Computed values

- monoclinic Cu2CdSiTeSe3 (Cm): derived from AMSET without the carriers' screening of phonons (r²SCAN's bands fitted to HSE06's, with spin-orbit coupling), and from the phonons' Boltzmann equation (r²SCAN) n-type zT_max at 600 K with κ_lat extrapolated from 300 K 0.24